DFT results

r2SCAN run on a-InGaZnO₄, O atom (bonded to 2 In, 1 Ga and 1 Zn; 3.80 Å from the defect) at an O vacancy holding one H (charge -1; as H on metal; the missing O was bonded to 1 In and 3 Zn; nearest metals In at 1.4 Å, Zn at 2.2 Å, Zn at 2.4 Å, Zn at 3.0 Å and In at 3.2 Å) (remark: not checked against measurements; a learned potential made the glass; metals trap two of the electrons, and in HSE06 such forms are almost never as stable as charge +1; includes a lasting rearrangement of the glass; without the cell's charged background, about 0.2 eV higher per unit of positive charge; with the core hole its sign may differ) finished: O 1s binding energy shift in the initial-state approximation, relative to the O mean in the pristine film = 0.22 eV, initial-state O 1s core-level binding energy shift relative to the same atom in the defect-free structure = 0.01 eV